Formula	Space group	System	Method	Remark	Result
orthorhombic MgHfZrIn	Pmmm	-	r²SCAN	-	volume 21.5 A^3/atom
trigonal ZrNb$_{2}$CN$_{2}$	P$\bar{3}$m1	-	r²SCAN	-	density of electronic states g(E) within roughly 0.2 eV on either side of the Fermi level 0.386 states/eV per atom
orthorhombic germanous oxide	Pca2$_{1}$	free-standing 2D crystal, thickness 1 layer	rVV10	-	IP 5.76 eV
tetragonal Ti$_{6}$MoFe	I4/mmm	niobium incorporated on the molybdenum sublattice, substituted fraction x = 1/4	GGA-PBEsol	-	ΔE$_{sub}$ 0.70 eV
F6NaRh	Fm-3m, #225	-	DFT-LDA	-	computed band gap 0.00 eV
orthorhombic Y$_{3}$Cu$_{4}$SiGe$_{3}$	Imm2	-	SevenNet-0 (machine-learned potential)	-	compression modulus 103 GPa
PdAuAl$_{4}$	-	(101) surface slab, around 14 Å thick, {111} surface in the parent cubic setting	optPBE-vdW	-	work function Φ 4.47 eV
triclinic Al$_{4}$B$_{2}$N$_{2}$As$_{3}$P	P1	-	HSE	-	mass density 3.870 g/cc; average nearest-neighbor distance 1.869 Å; lattice parameter along the a axis 5.949 Å; unit cell dimension b 6.042 Å; c-axis lattice parameter 6.043 Å; average nearest-neighbor distance for phosphorus atoms 2.050 Å
L12 PtCu$_{3}$	-	erbium incorporated on the platinum sublattice, substituted fraction x = 1/8	MACE-MPA-0 (machine-learned potential)	-	ΔE$_{sub}$ 0.37 eV
monoclinic Nb$_{5}$V(100)	C2/m	d$_{slab}$ = 14.5 Å	r2SCAN+SOC	-	density of electronic states g(E) within roughly 0.2 eV on either side of the Fermi level 1.179 states/eV per atom
monoclinic Zn$_{3}$HgGe$_{2}$Te$_{8}$	C2	-	HSE	doubtful: it includes the strain energy of another functional's geometry	mixing energy relative to Hg$_{2}$GeTe$_{4}$ and Zn$_{2}$GeTe$_{4}$ in the I$\bar{4}$ structure -0.764 meV/atom
tetragonal BaZn$_{2}$InSn	P4/nmm	-	vdW-DF-C09	-	computed band gap 0.00 eV
tetragonal VIrRh$_{2}$	P4/mmm	neutral missing vanadium atom, 32-atom host supercell, chemical potentials taken from the elemental phases	HSE	doubtful: it includes the strain energy of another functional's geometry	formation enthalpy 4.11 eV
trigonal CsMnBiCl$_{6}$(11$\bar{2}$0)	P312	d$_{slab}$ = 3.4 Å	r2SCAN+rVV10	doubtful: it includes the strain energy of another functional's geometry	surface energy σ 0.23 J/m^2
monoclinic hafnium tritelluride	P2$_{1}$/m	-	vdW-DF3-opt2	-	density of electronic states g(E) within roughly 0.4 eV on either side of the Fermi level 0.337 states/eV per atom
Hf3ZrIr4Ni4	Cm	-	r²SCAN	-	E$_{form}$ -0.69 eV per atom